Simulation summary

At the GGA-PBEsol level, ordered Sn0.25Ge0.25Si0.5O2 (C2, monoclinic) shows a ΔH_f of -2.19 eV per atom.

According to GGA-PBE, Pd4ZnPb (P-6m2, hexagonal) has a ΔH_f of -0.28 eV per atom.

At the DFT-LDA level, HfNbN2 (C2) (remark: doubtful: it includes the strain energy of another functional's geometry) shows a ΔH_f of -1.78 eV per atom.

According to PET-OMat-S (machine-learned potential), ordered Sc0.25Ga0.25Al0.5N (P-42m, tetragonal) has a ΔH_f of -1.19 eV per atom.